Calculated properties

At the DFT (r2SCAN) level, tetragonal TaPd$_{12}$Sn$_{3}$ (space group P4/mmm, tetragonal) shows a σ$_{abs}$/V for a small spherical nanoparticle in water at λ = 400–700 nm of 12 μm²/μm³ and a σ$_{abs}$/V for a small spherical nanoparticle in water at λ = 700–1350 nm of 2.6 μm²/μm³. At the DFT (r2SCAN) level, tetragonal Pd$_{12}$Cu$_{3}$Au (space group P4/mmm, tetragonal) shows an average interband ε₂ between 800 and 2500 nm of 36.